According to DD-PBE0 on HSE06 geometries, C on Si's site next to a vacancy of Si in diamond cubic Si [Fd-3m] (charge +1, spin 1/2, about C3v symmetry, nucleus: Si with 4 Si at 2.35 to 2.38 Å, 3.4 Å from the atom with the most spin, mean of 3 alike) (remark: sensitive to the k-mesh; the isotropic part lacks core polarization) has an A_iso(²⁹Si) of -27.3 MHz and a b(²⁹Si) (A∥ = a + 2b) of -6.56 MHz.